Computed values

ωB97M-V//ωB97X-D3(BJ) run on gaseous GeF(hmds), name: (bis(trimethylsilyl)amido)fluorogermanium finished: germanium 4p content of the orbital containing the added electron in the relaxed negative ion = 87 %, fluorine 2p content of the orbital containing the added electron in the relaxed negative ion = 4 %, r.m.s. radius of the attached electron's orbital in the geometry-optimised anion = 2.0 angstrom